DFT results

- dissociation of adsorbed CH3OH into adsorbed CH2OH and H on Ru(0001) with 1.3 preadsorbed Cp ligands per nm², 1.59 nm² cell: RPBE//rev-vdW-DF2 (remark: the clean surface's cell may differ in width) ΔΔE_TS (covered − clean, each vs. gas phase) 0.19 eV
- the reaction Mo(acac)3* → Mo(acac)2* + acac* on Mo(110) precovered with 24.0 B per nm², 1.75 nm² cell, acac: acetylacetonate: optB88-vdW//rev-vdW-DF2 (remark: the same calculation in rev-vdW-DF2 missed its lab check on clean surfaces' barriers; the search may have missed a lower arrangement of the layer; DFT didn't follow the whole path; it binds differently on the clean surface) ΔΔE_TS (covered − clean, each vs. gas phase) 3.79 eV
- reaction AlH3(N(CH3)3)* → AlH3* + N(CH3)3* on Ir(111) precovered with 1.9 hfac per nm², 1.61 nm² cell, hfac: hexafluoroacetylacetonate: r2SCAN+rVV10//rev-vdW-DF2 (remark: the same calculation in rev-vdW-DF2 missed its lab check on clean surfaces' barriers; the barrier may be too high, as the path starts above the reactants' lowest state; only an estimate, as no saddle converged; the clean surface's value is doubtful; the clean surface's cell may differ in width; further bonds break past the saddle) ΔΔE_TS (covered − clean, each vs. gas phase) 0.09 eV